Calculated properties

- BaVO₂(PO₄) in P2₁/c, monoclinic: r2SCAN meta-GGA Ba root mean square displacement (1D RMSD) at 298 K 0.099 Å, V root mean square displacement (1D RMSD) at 298 K 0.080 Å, P root mean square displacement (1D RMSD) at 298 K 0.083 Å, O root mean square displacement (1D RMSD) at 298 K 0.107 Å